Relaxed structures from a DFT study of interstitial H near the interface of HfO2 on Ge(001)

They can include metastable forms and reference structures, such as a clean host or a free molecule. Learned potentials proposed many of the starting structures, and made any amorphous part.

A periodic cell (Ge88H5Hf37O86, net moment 1 μB), relaxed in r2SCAN:
216
Lattice="11.3521 0 0 0 11.3521 0 -0.0988 -0.4446 27.7928" pbc="T T T"
Ge 11.065 8.866 0.404
Ge 0.419 2.512 0.474
Ge 8.193 5.55 0.524
Ge 5.891 7.982 0.491
Ge 2.714 0.082 0.592
Ge 8.736 0.06 0.651
Ge 5.156 3.28 0.67
Ge 3.354 5.054 0.656
Ge 9.836 7.088 1.654
Ge 7.087 9.848 1.701
Ge 4.231 1.422 1.937
Ge 1.498 4.156 1.94
Ge 4.23 6.947 1.949
Ge 1.307 9.951 1.934
Ge 10.104 1.465 2.031
Ge 6.965 4.152 2.055
Ge 11.304 5.668 3.139
Ge 2.778 8.466 3.248
Ge 8.493 8.473 3.229
Ge 5.68 11.267 3.204
Ge 2.805 2.736 3.442
Ge 8.522 2.799 3.356
Ge 0.012 -0.036 3.479
Ge 5.657 5.652 3.47
Ge 7.09 1.31 4.692
Ge 9.928 4.293 4.703
Ge 1.36 7.03 4.656
Ge 4.231 9.896 4.673
Ge 9.873 9.858 4.748
Ge 4.225 4.192 4.811
Ge 7.096 7.116 4.763
Ge 1.415 1.378 4.879
Ge 5.685 2.751 6.14
Ge 2.768 5.638 6.131
Ge 11.32 8.438 6.121
Ge 5.638 8.508 6.149
Ge 2.859 -0.062 6.194
Ge 8.473 -0.061 6.16
Ge 11.313 2.849 6.176
Ge 8.508 5.686 6.156
Ge 7.086 4.216 7.538
Ge 4.18 7.075 7.536
Ge 1.376 9.872 7.542
Ge 4.278 1.371 7.606
Ge 9.88 1.397 7.561
Ge 1.393 4.246 7.603
Ge 9.92 7.066 7.605
Ge 7.057 9.909 7.594
Ge 5.602 5.624 8.913
Ge 5.67 -0.04 9.043
Ge 11.31 -0.043 8.95
Ge 2.834 2.808 8.992
Ge 8.497 2.833 8.998
Ge -0.033 5.641 9.024
Ge 2.77 8.487 8.983
Ge 8.508 8.522 9.004
Ge 7.026 7.059 10.284
Ge 1.397 1.352 10.353
Ge 7.103 1.402 10.422
Ge 4.239 4.237 10.43
Ge 1.333 7.111 10.425
Ge 4.185 9.903 10.403
Ge 9.949 4.199 10.458
Ge 9.921 9.947 10.472
Ge 8.449 5.702 11.708
Ge 5.611 8.438 11.732
Ge 2.78 0.005 11.84
Ge 2.73 5.662 11.784
Ge 8.557 0.083 11.907
Ge 0.026 2.692 11.862
Ge 5.64 2.764 11.85
Ge -0.027 8.53 11.935
Ge 7.235 4.127 13.132
Ge 6.954 10.007 13.067
Ge 1.341 4.263 13.215
Ge 4.171 7.026 13.172
Ge 9.778 7.11 13.237
Ge 4.034 1.552 13.299
Ge 1.399 9.98 13.364
Ge 10.042 1.361 13.481
Ge 5.805 5.641 14.303
Ge 10.734 5.23 14.385
Ge 5.38 -0.096 14.475
Ge 8.073 8.411 14.519
Ge 9.103 3.347 14.584
Ge 3.131 8.748 14.574
O 6.708 7.202 14.721
Ge 0.206 0.052 15.03
O 4.371 9.951 15.243
Ge 2.109 3.802 15.495
H 6.306 0.442 15.592
O 1.394 1.176 15.676
H 11.182 5.63 15.778
O 5.7 5.206 16.028
O 3.476 2.841 16.096
H 0.753 3.555 16.161
O 2.756 5.332 16.249
O 2.615 8.292 16.168
O 8.695 3.011 16.279
O 7.942 8.766 16.255
O 10.766 10.637 16.391
O 8.413 5.867 16.687
Hf 6.559 7.065 16.867
O 0.038 7.841 17.03
O 4.294 0.479 17.293
O 4.892 7.927 17.285
Hf 1.8 6.874 17.432
O 8.094 0.448 17.517
Hf 2.367 1.223 17.502
O 5.782 2.944 17.492
Hf 7.513 4.118 17.507
O 2.081 10.523 17.533
Hf 4.019 9.721 17.562
Hf 4.105 4.246 17.671
Hf 6.184 0.989 17.924
O 0.274 5.575 17.939
Hf 0.228 9.659 18.068
O 6.095 10.205 18.118
O 2.288 3.219 18.182
Hf 9.83 6.643 18.193
Hf 8.183 9.764 18.152
O 5.884 5.509 18.387
O 7.585 7.656 18.534
O 0.495 1.145 18.561
Hf 9.733 1.49 18.552
O 2.916 5.644 18.813
O 9.84 8.559 18.765
O 1.859 8.228 18.922
O 9.848 10.843 18.934
O 8.038 2.683 18.984
O 10.461 3.428 18.978
O 8.355 5.207 18.992
Hf 0.918 4.169 19.275
O 3.96 9.814 19.581
O 5.759 0.887 19.83
O 2.904 1.046 19.765
O 4.303 3.703 19.814
Hf 6.8 6.389 19.953
O 7.716 10.118 20.12
O 0.636 10.162 20.059
O 10.229 6.157 20.182
Hf 9.065 3.967 20.494
O 5.954 8.102 20.527
Hf 1.078 0.803 20.606
O 10.019 1.383 20.625
Hf 5.732 10.179 20.606
O 1.237 2.82 20.833
Hf 3.416 5.406 20.811
Hf 2.417 9.054 20.765
Hf 4.428 2.004 20.862
O 1.27 5.394 20.944
Hf 9.518 10.412 21.016
O 7.853 5.389 21.361
O 3.338 7.301 21.355
O 5.369 5.732 21.477
O 10.469 3.924 21.926
Hf 10.986 6.727 21.937
O 9.533 8.571 21.914
O 2.019 10.799 22.004
O 8.069 2.986 22.089
O 4.168 9.5 22.058
O 5.421 0.287 22.209
O 0.898 8.3 22.151
O 10.893 -0.143 22.384
O 8.339 0.131 22.359
Hf 5.16 7.714 22.416
O 3.219 1.712 22.461
O 5.356 3.088 22.452
O 3.065 4.338 22.477
Hf 1.041 3.866 22.615
O 6.743 9.201 22.719
Hf 9.696 1.832 22.754
Hf 6.754 4.458 22.789
Hf 3.643 -0.148 23.301
O 0.361 2.053 23.42
O 9.566 6.434 23.375
O 6.784 6.679 23.382
O 0.699 5.714 23.489
Hf 0.597 9.868 23.46
Hf 8.386 8.193 23.651
Hf 6.799 -0.193 23.751
Hf 3.887 3.164 23.936
O 4.602 7.467 24.343
O 2.429 9.87 24.329
O 9.57 3.397 24.436
O 10.325 9.059 24.45
O 9.242 0.973 24.603
O 1.917 3.682 24.644
O 5.008 10.409 24.623
O 6.68 1.632 24.734
O 4.944 4.713 24.665
O 7.405 4.511 24.753
O 3.135 1.373 24.907
O 7.964 9.875 24.893
O 0.28 -0.132 25.141
Hf 9.393 5.368 25.077
Hf 1.162 1.716 25.249
Hf 6.098 6.294 25.295
Hf 1.487 5.724 25.418
O 8.134 6.985 25.472
Hf 8.226 2.463 25.616
Hf 3.688 8.87 25.568
Hf 9.707 10.641 25.587
O 2.19 7.526 25.692
O 11.041 5.722 26.144
O 11.215 2.501 26.638
O 5.253 7.819 26.644
O 2.68 4.953 26.865
H 0.272 8.062 26.873
O 8.488 0.615 26.975
H 5.536 2.458 27.046
O 8.649 4.12 26.964
O 3.397 9.955 27.245
O 1.583 0.909 27.573
O 6.695 6.058 27.607
O 9.845 9.805 27.581

A periodic cell (Ge88H5Hf37O86, net moment 1 μB), relaxed in r2SCAN:
216
Lattice="11.3521 0 0 0 11.3521 0 -0.0988 -0.4446 27.7928" pbc="T T T"
Ge 0.401 2.451 0.511
Ge 8.234 5.522 0.533
Ge 5.945 7.929 0.493
Ge 11.172 8.759 0.491
Ge 2.695 0.076 0.604
Ge 5.196 3.23 0.637
Ge 3.389 4.99 0.583
Ge 8.855 11.288 0.704
Ge 9.884 7.03 1.696
Ge 7.14 9.786 1.715
Ge 4.263 1.387 1.922
Ge 1.537 4.122 1.907
Ge 4.256 6.887 1.916
Ge 7.001 4.094 2.037
Ge 1.366 9.914 1.992
Ge 10.147 1.397 2.101
Ge -0.005 5.601 3.144
Ge 5.713 11.221 3.188
Ge 2.837 8.41 3.26
Ge 8.532 8.413 3.253
Ge 2.831 2.691 3.428
Ge 8.548 2.748 3.371
Ge 5.685 5.596 3.45
Ge 0.063 11.257 3.538
Ge 7.118 1.257 4.699
Ge 9.978 4.236 4.713
Ge 1.404 6.976 4.66
Ge 4.29 9.843 4.678
Ge 4.254 4.14 4.802
Ge 7.128 7.051 4.769
Ge 9.909 9.798 4.776
Ge 1.472 1.331 4.907
Ge 5.708 2.697 6.137
Ge 2.811 5.584 6.136
Ge 0.003 8.369 6.133
Ge -0.001 2.785 6.186
Ge 8.54 5.617 6.158
Ge 5.681 8.448 6.156
Ge 2.905 11.222 6.208
Ge 8.504 11.237 6.167
Ge 7.112 4.157 7.543
Ge 4.231 7.011 7.548
Ge 4.315 1.317 7.616
Ge 9.923 1.333 7.57
Ge 1.43 4.191 7.603
Ge 9.946 7.005 7.617
Ge 1.421 9.793 7.557
Ge 7.102 9.846 7.603
Ge -0.02 -0.139 8.947
Ge 5.644 5.564 8.937
Ge 5.718 -0.098 9.037
Ge 2.863 2.756 8.989
Ge 8.529 2.772 8.982
Ge 0.005 5.581 9.022
Ge 2.806 8.386 8.999
Ge 8.528 8.446 9.022
Ge 1.401 1.302 10.319
Ge 7.061 6.994 10.347
Ge 7.154 1.349 10.418
Ge 4.255 4.2 10.449
Ge 9.957 4.161 10.438
Ge 4.241 9.821 10.374
Ge 1.377 7.002 10.466
Ge 9.957 9.856 10.491
Ge 2.808 -0.093 11.728
Ge 0.015 2.659 11.801
Ge 5.727 2.762 11.803
Ge 8.523 5.654 11.773
Ge 5.613 8.364 11.772
Ge 8.582 -0.004 11.891
Ge 2.74 5.551 11.88
Ge -0.008 8.41 11.944
Ge 4.222 1.353 13.107
Ge 7.04 9.892 13.086
Ge 7.259 4.106 13.188
Ge 1.32 4.106 13.287
Ge 4.149 6.99 13.263
Ge 1.467 9.887 13.26
Ge 10.039 1.335 13.427
Ge 9.895 6.985 13.378
Ge 5.858 5.678 14.338
Ge 5.474 -0.204 14.433
Ge 10.825 5.064 14.533
Ge 2.671 2.497 14.585
Ge 9.11 3.285 14.625
Ge 8.18 8.367 14.58
Ge 3.12 8.758 14.661
Ge 0.306 0.031 14.809
O 6.716 7.262 14.769
O 1.729 1.101 15.313
O 4.322 10.021 15.279
H 6.239 0.49 15.568
H 11.25 5.314 15.972
O 5.741 5.272 16.073
O 3.357 2.893 16.159
O 10.928 10.628 16.192
O 2.479 8.555 16.284
O 7.973 8.826 16.311
O 8.693 3.031 16.389
O 2.882 5.712 16.353
O 8.339 5.954 16.71
Hf 6.503 7.195 16.909
H 0.265 2.77 17.043
O 11.218 7.965 17.106
O 0.096 1.831 17.207
O 7.898 0.513 17.259
O 4.24 0.608 17.344
O 4.872 8.133 17.286
O 5.645 3.084 17.484
Hf 7.359 4.273 17.478
Hf 3.856 4.474 17.54
Hf 1.72 6.951 17.451
Hf 2.377 1.426 17.604
Hf 3.904 9.87 17.592
O 1.944 10.82 17.611
O 0.141 5.666 17.887
Hf 6.111 1.181 17.979
Hf 9.492 1.726 17.985
Hf 0.174 9.812 18.018
O 2.031 3.423 18.143
Hf 8.115 9.96 18.14
Hf 9.726 6.898 18.179
O 6.047 10.339 18.252
O 5.806 5.679 18.414
O 9.869 -0.133 18.634
O 7.634 7.73 18.563
O 7.853 2.615 18.893
O 2.742 5.787 18.878
O 1.777 8.464 18.885
O 9.797 8.889 18.936
O 10.336 3.371 19.019
O 8.276 5.172 19.026
Hf 0.713 4.354 19.339
O 3.911 9.972 19.599
O 2.612 1.219 19.686
O 4.134 3.815 19.807
O 5.593 1.015 19.878
Hf 6.787 6.437 19.992
O 10.2 6.445 20.042
O 7.785 10.387 20.115
O 0.478 10.503 20.074
Hf 8.925 3.847 20.504
O 6.012 8.201 20.544
Hf 5.747 10.284 20.597
Hf 2.393 9.141 20.75
Hf 4.209 2.118 20.797
O 1.161 2.971 20.822
Hf 3.33 5.487 20.822
O 10.187 1.364 20.903
Hf 9.709 10.393 20.878
O 1.205 5.549 20.984
Hf 0.976 0.952 21.18
O 3.338 7.416 21.281
O 7.756 5.302 21.366
O 5.299 5.79 21.476
O 10.406 4.369 21.741
Hf 10.864 6.743 21.869
O 9.494 8.582 21.878
O 0.866 8.281 22.018
O 4.205 9.575 22.02
O 8.028 2.931 22.124
O 2.013 10.743 22.095
O 5.437 0.325 22.302
O 3.021 1.667 22.36
Hf 5.142 7.778 22.412
O 8.394 0.029 22.48
O 5.197 3.06 22.456
O 2.913 4.393 22.488
O 10.912 10.971 22.504
Hf 0.862 3.994 22.606
Hf 9.499 1.64 22.827
Hf 6.641 4.432 22.823
O 6.729 9.228 22.788
O 0.359 1.961 23.12
Hf 3.664 -0.155 23.344
O 9.481 6.447 23.339
O 6.758 6.723 23.333
O 0.631 5.816 23.548
Hf 0.669 9.653 23.517
Hf 8.383 8.215 23.631
Hf 6.784 -0.24 23.812
Hf 3.698 3.214 23.903
O 2.574 9.672 24.231
O 4.59 7.456 24.331
O 9.714 3.423 24.43
O 10.392 8.88 24.496
O 1.68 3.641 24.606
O 4.931 4.669 24.56
O 7.329 1.549 24.698
O 7.417 4.626 24.68
O 5.022 10.498 24.722
O 9.899 0.96 24.781
O 2.935 1.368 24.81
O 8.094 9.914 24.904
Hf 9.354 5.405 25.04
Hf 0.9 1.613 25.113
O 0.521 -0.395 25.212
Hf 6.123 6.296 25.253
Hf 1.406 5.697 25.452
O 8.105 7.043 25.456
Hf 3.677 8.791 25.638
Hf 9.873 10.468 25.647
Hf 8.747 2.323 25.831
O 2.177 7.476 25.782
O 10.98 5.709 26.196
O 5.289 7.786 26.645
O 11.032 2.351 26.673
O 2.711 4.826 26.768
O 8.685 4.118 26.943
O 8.674 0.484 27.012
H 5.574 2.397 27.018
H 0.426 7.965 26.985
O 3.35 9.949 27.235
O 1.539 0.879 27.582
O 6.747 6.021 27.59
O 9.959 9.683 27.628

A periodic cell (Ge88H5Hf37O86, net moment 1 μB), relaxed in r2SCAN:
216
Lattice="11.3521 0 0 0 11.3521 0 -0.0988 -0.4446 27.7928" pbc="T T T"
Ge 11.076 8.851 0.389
Ge 0.419 2.484 0.479
Ge 8.2 5.543 0.521
Ge 5.892 7.975 0.488
Ge 8.745 0.039 0.649
Ge 2.717 0.065 0.595
Ge 3.36 5.033 0.649
Ge 5.164 3.256 0.656
Ge 9.857 7.066 1.643
Ge 7.103 9.823 1.703
Ge 4.246 1.398 1.931
Ge 1.512 4.123 1.94
Ge 4.244 6.92 1.948
Ge 1.319 9.922 1.929
Ge 10.114 1.435 2.036
Ge 6.976 4.126 2.041
Ge 11.321 5.639 3.133
Ge 2.791 8.435 3.243
Ge 8.514 8.441 3.223
Ge 5.694 11.241 3.199
Ge 8.53 2.772 3.349
Ge 2.821 2.701 3.441
Ge 5.675 5.62 3.463
Ge 0.029 11.283 3.476
Ge 7.11 1.274 4.688
Ge 9.943 4.26 4.695
Ge 1.382 6.995 4.652
Ge 9.898 9.821 4.741
Ge 4.251 9.86 4.665
Ge 4.247 4.153 4.8
Ge 7.122 7.076 4.758
Ge 1.437 1.333 4.879
Ge 5.706 2.714 6.133
Ge 2.795 5.595 6.121
Ge -0.007 8.401 6.118
Ge 5.663 8.469 6.139
Ge 11.328 2.806 6.162
Ge 8.536 5.651 6.162
Ge 2.883 11.242 6.197
Ge 8.495 11.244 6.151
Ge 9.904 1.346 7.55
Ge 7.114 4.169 7.532
Ge 4.218 7.023 7.522
Ge 4.306 1.326 7.597
Ge 1.41 4.202 7.578
Ge 9.952 7.039 7.61
Ge 1.411 9.811 7.552
Ge 7.09 9.856 7.589
Ge -0.014 -0.096 8.947
Ge 5.648 5.587 8.918
Ge 5.711 -0.09 9.025
Ge 2.85 2.767 8.965
Ge 8.524 2.777 8.989
Ge 0.007 5.602 9.011
Ge 2.809 8.399 8.991
Ge 8.53 8.47 9.029
Ge 1.412 1.319 10.331
Ge 7.075 6.989 10.33
Ge 7.108 1.375 10.417
Ge 4.239 4.21 10.39
Ge 9.967 4.173 10.417
Ge 4.248 9.819 10.363
Ge 1.381 7.022 10.457
Ge 9.95 9.913 10.489
Ge 2.813 -0.104 11.743
Ge 0.055 2.713 11.818
Ge 5.697 2.813 11.798
Ge 8.451 5.554 11.777
Ge 5.655 8.376 11.764
Ge 8.576 0.067 11.922
Ge 2.796 5.581 11.856
Ge -0.013 8.44 11.932
Ge 4.206 1.356 13.107
Ge 7.07 9.9 13.088
Ge 7.391 3.871 13.227
Ge 4.27 6.936 13.242
Ge 1.404 4.145 13.284
Ge 9.848 6.967 13.257
Ge 1.511 9.844 13.278
Ge 10.093 1.412 13.447
Ge 6.001 5.533 14.3
Ge 5.501 -0.192 14.427
Ge 10.999 5.276 14.527
Ge 8.207 8.329 14.541
Ge 2.697 2.502 14.65
O 6.811 7.154 14.691
Ge 3.211 8.677 14.655
Ge 0.346 0.022 14.859
O 4.348 10.005 15.217
Ge 10.036 3.152 15.28
O 1.649 1.194 15.457
H 6.288 0.471 15.569
H 0.306 5.932 15.717
O 5.857 5.171 16.028
H 11.277 2.636 16.058
O 3.557 2.871 16.101
O 2.539 8.452 16.233
O 8.002 8.775 16.251
O 10.929 10.759 16.277
O 2.998 5.655 16.381
O 8.856 2.946 16.584
O 8.456 5.889 16.695
Hf 6.561 7.085 16.851
O -0.057 7.919 17.07
O 4.95 8.073 17.121
O 4.284 0.519 17.327
Hf 1.777 6.887 17.45
O 8.013 0.489 17.468
O 5.772 3.009 17.511
Hf 7.479 4.162 17.498
Hf 3.958 4.397 17.549
Hf 3.992 9.795 17.574
O 2.05 10.624 17.581
Hf 2.381 1.291 17.727
O 0.203 5.634 17.939
Hf 6.153 1.08 17.963
Hf 0.205 9.722 18.046
O 2.167 3.32 18.082
Hf 8.128 9.813 18.148
Hf 9.786 6.728 18.233
O 6.067 10.254 18.197
O 5.787 5.62 18.37
Hf 9.666 1.59 18.467
O 7.576 7.686 18.523
O 0.46 1.211 18.565
O 9.823 10.916 18.767
O 2.753 5.663 18.901
O 1.824 8.316 18.914
O 9.812 8.638 18.911
O 10.417 3.476 19.015
O 8.271 5.235 18.998
O 7.98 2.688 19.059
Hf 0.872 4.253 19.289
O 3.932 9.863 19.585
O 2.845 1.111 19.748
O 5.706 0.945 19.862
O 4.208 3.753 19.854
Hf 6.738 6.419 19.946
O 0.512 10.217 20.076
O 7.732 10.189 20.12
O 10.177 6.146 20.201
Hf 9.013 4.004 20.502
O 5.936 8.149 20.513
O 10.064 1.341 20.602
Hf 5.73 10.227 20.595
Hf 0.948 0.86 20.666
O 1.241 2.875 20.827
Hf 2.39 9.095 20.761
Hf 4.392 2.077 20.882
Hf 3.367 5.428 20.853
Hf 9.589 10.376 20.91
O 1.205 5.441 21.014
O 3.316 7.354 21.334
O 7.794 5.411 21.362
O 5.327 5.777 21.487
O 10.427 3.892 21.926
Hf 10.96 6.757 21.939
O 9.529 8.576 21.904
O 4.151 9.541 22.049
O 1.997 10.842 21.985
O 8.036 2.997 22.102
O 0.887 8.322 22.145
O 5.415 0.317 22.224
O 8.353 0.125 22.348
O 10.879 -0.149 22.368
Hf 5.14 7.756 22.41
O 3.197 1.745 22.477
O 5.317 3.127 22.468
O 3.014 4.39 22.534
Hf 0.985 3.888 22.63
Hf 9.657 1.811 22.728
O 6.728 9.223 22.706
Hf 6.73 4.479 22.802
Hf 3.637 -0.127 23.297
O 0.352 2.03 23.377
O 9.522 6.443 23.352
O 6.764 6.706 23.381
O 0.617 5.722 23.535
Hf 0.585 9.878 23.459
Hf 8.371 8.212 23.631
Hf 6.81 -0.169 23.723
Hf 3.847 3.195 23.956
O 4.589 7.481 24.337
O 2.423 9.879 24.313
O 9.586 3.41 24.445
O 10.317 9.057 24.442
O 9.254 0.979 24.606
O 4.994 10.423 24.62
O 6.699 1.646 24.729
O 1.86 3.689 24.664
O 4.941 4.723 24.683
O 7.412 4.532 24.752
O 3.104 1.395 24.919
O 7.954 9.884 24.884
O 0.271 -0.138 25.139
Hf 9.397 5.387 25.061
Hf 1.129 1.721 25.228
Hf 6.098 6.313 25.291
Hf 1.455 5.738 25.438
O 8.13 7 25.468
Hf 8.245 2.474 25.614
Hf 3.684 8.885 25.553
Hf 9.694 10.636 25.582
O 2.177 7.536 25.688
O 11.017 5.744 26.184
O 5.247 7.819 26.645
O 11.197 2.476 26.65
O 2.666 4.957 26.873
H 0.297 8.068 26.861
O 8.491 0.6 26.982
H 5.543 2.424 27.035
O 8.65 4.117 26.964
O 3.404 9.946 27.247
O 1.578 0.883 27.584
O 6.703 6.058 27.611
O 9.851 9.786 27.579

A periodic cell (Ge88H5Hf37O86, charge -1), relaxed in r2SCAN:
216
Lattice="11.3521 0 0 0 11.3521 0 -0.0988 -0.4446 27.7928" pbc="T T T"
Ge 11.075 8.868 0.392
Ge 0.415 2.503 0.475
Ge 8.197 5.557 0.51
Ge 5.888 7.986 0.479
Ge 2.716 0.08 0.586
Ge 8.745 0.055 0.641
Ge 5.16 3.278 0.657
Ge 3.351 5.052 0.656
Ge 9.85 7.085 1.642
Ge 7.099 9.839 1.696
Ge 4.243 1.414 1.927
Ge 1.506 4.138 1.944
Ge 4.243 6.938 1.95
Ge 1.319 9.942 1.93
Ge 10.111 1.451 2.034
Ge 6.976 4.145 2.039
Ge 11.315 5.661 3.131
Ge 2.79 8.456 3.248
Ge 8.508 8.462 3.226
Ge 5.693 11.258 3.198
Ge 2.819 2.716 3.445
Ge 8.531 2.791 3.352
Ge 0.027 -0.05 3.479
Ge 5.676 5.639 3.466
Ge 7.106 1.295 4.691
Ge 9.942 4.286 4.696
Ge 1.379 7.012 4.656
Ge 9.893 9.842 4.747
Ge 4.25 9.881 4.671
Ge 4.246 4.172 4.804
Ge 7.117 7.099 4.766
Ge 1.433 1.354 4.887
Ge 5.702 2.733 6.144
Ge 2.802 5.62 6.128
Ge -0.015 8.415 6.122
Ge 2.877 -0.091 6.204
Ge 8.496 -0.075 6.157
Ge -0.017 2.844 6.166
Ge 8.525 5.665 6.167
Ge 5.656 8.489 6.15
Ge 9.905 1.398 7.548
Ge 4.216 7.041 7.548
Ge 4.301 1.345 7.612
Ge 1.431 4.225 7.599
Ge 7.098 4.191 7.553
Ge 9.948 7.04 7.615
Ge 1.406 9.826 7.555
Ge 7.092 9.879 7.588
Ge -0.015 -0.054 8.915
Ge 5.705 -0.072 9.03
Ge 2.863 2.79 9.003
Ge 8.526 2.82 9.005
Ge 0.016 5.617 9.024
Ge 5.641 5.607 8.955
Ge 2.79 8.41 9.005
Ge 8.525 8.486 9.011
Ge 1.401 1.342 10.341
Ge 7.121 1.388 10.414
Ge 7.094 7.006 10.35
Ge 4.233 9.836 10.369
Ge 9.955 9.94 10.423
Ge 4.235 4.236 10.473
Ge 9.97 4.21 10.453
Ge 1.337 7.07 10.494
Ge 2.82 -0.072 11.739
Ge 0.009 2.682 11.837
Ge 5.731 2.8 11.836
Ge 8.65 5.783 11.806
Ge 5.636 8.381 11.75
Ge 8.56 0.013 11.86
Ge 2.707 5.594 11.912
Ge 11.261 8.498 11.927
Ge 4.26 1.316 13.139
Ge 7.382 4.141 13.109
Ge 7.1 9.845 13.079
Ge 4.215 6.966 13.239
Ge 1.38 4.054 13.34
Ge 1.481 9.892 13.264
Ge 10.017 1.305 13.42
Ge 10.144 6.932 13.493
Ge 5.94 5.628 14.282
Ge 5.55 11.101 14.418
Ge 8.294 8.3 14.523
Ge 2.711 2.442 14.626
Ge 3.165 8.715 14.611
Ge 9.109 3.238 14.653
O 6.802 7.207 14.686
Ge 0.29 0.025 14.845
Ge 11.188 4.419 15.158
O 4.355 9.992 15.219
O 1.564 1.228 15.465
H 6.309 0.438 15.569
H 11.107 5.846 15.634
O 5.839 5.184 16.002
O 3.488 2.814 16.136
O 2.55 8.448 16.216
O 7.993 8.791 16.237
O 8.594 2.928 16.34
H 0.326 3.454 16.256
O 10.906 10.753 16.288
O 2.941 5.607 16.351
O 8.433 5.897 16.687
Hf 6.571 7.108 16.824
O -0.044 7.896 17.021
O 4.936 8.043 17.167
O 4.294 0.51 17.312
Hf 1.783 6.888 17.423
O 8.04 0.476 17.475
O 5.722 3.009 17.512
Hf 7.435 4.165 17.471
Hf 3.942 4.389 17.543
Hf 3.986 9.783 17.54
O 2.053 10.632 17.556
Hf 2.396 1.302 17.657
Hf 6.168 1.081 17.931
O 0.218 5.65 17.968
Hf 0.213 9.701 18.013
O 2.187 3.315 18.132
Hf 8.14 9.8 18.124
Hf 9.782 6.709 18.21
O 6.076 10.253 18.189
O 5.789 5.604 18.355
O 0.467 1.216 18.537
Hf 9.683 1.551 18.477
O 7.577 7.687 18.515
O 9.839 10.888 18.777
O 2.775 5.675 18.887
O 1.829 8.316 18.89
O 9.827 8.612 18.872
O 7.988 2.69 18.989
O 10.412 3.468 18.968
O 8.273 5.231 18.976
Hf 0.865 4.247 19.291
O 3.929 9.864 19.561
O 2.857 1.116 19.722
O 5.721 0.952 19.833
O 4.22 3.76 19.863
Hf 6.738 6.416 19.919
O 0.528 10.207 20.052
O 7.739 10.178 20.11
O 10.169 6.13 20.198
Hf 9.012 4 20.47
O 5.94 8.15 20.499
Hf 0.98 0.852 20.61
O 10.042 1.341 20.57
Hf 5.731 10.227 20.551
Hf 2.394 9.094 20.736
O 1.226 2.862 20.83
Hf 3.37 5.43 20.841
Hf 4.401 2.073 20.862
Hf 9.588 10.378 20.904
O 1.206 5.438 21.004
O 7.794 5.407 21.337
O 3.317 7.356 21.326
O 5.329 5.78 21.477
O 10.426 3.878 21.901
Hf 10.957 6.758 21.925
O 9.535 8.576 21.893
O 4.162 9.546 22.024
O 2.005 10.841 21.959
O 8.034 2.994 22.071
O 0.886 8.326 22.13
O 5.425 0.318 22.197
O 10.889 -0.128 22.346
O 8.362 0.126 22.339
Hf 5.147 7.759 22.392
O 3.205 1.744 22.459
O 5.32 3.132 22.464
O 3.01 4.389 22.525
Hf 0.984 3.887 22.627
Hf 9.665 1.819 22.713
O 6.738 9.218 22.705
Hf 6.737 4.482 22.78
Hf 3.644 -0.126 23.27
O 9.519 6.443 23.34
O 0.344 2.047 23.398
O 6.763 6.703 23.368
Hf 0.589 9.89 23.435
O 0.611 5.72 23.522
Hf 8.373 8.215 23.625
Hf 6.812 -0.172 23.703
Hf 3.848 3.198 23.946
O 4.592 7.492 24.321
O 2.426 9.884 24.288
O 9.57 3.42 24.424
O 10.321 9.069 24.423
O 9.268 0.989 24.595
O 4.996 10.429 24.6
O 6.707 1.642 24.714
O 1.866 3.697 24.664
O 7.398 4.539 24.736
O 4.919 4.728 24.7
O 3.11 1.4 24.904
O 7.96 9.893 24.875
O 0.28 -0.135 25.128
Hf 9.386 5.391 25.054
Hf 1.136 1.724 25.234
Hf 6.088 6.316 25.279
Hf 1.452 5.742 25.43
O 8.126 7.008 25.455
Hf 3.681 8.893 25.539
Hf 8.246 2.472 25.604
Hf 9.701 10.645 25.571
O 2.177 7.542 25.663
O 11.01 5.754 26.167
O 11.192 2.487 26.642
O 5.237 7.827 26.635
O 8.643 4.131 26.948
O 2.639 4.981 26.886
H 0.296 8.081 26.864
O 8.495 0.615 26.969
H 5.537 2.45 27.034
O 3.388 9.965 27.223
O 1.577 0.904 27.572
O 6.699 6.071 27.596
O 9.852 9.804 27.567
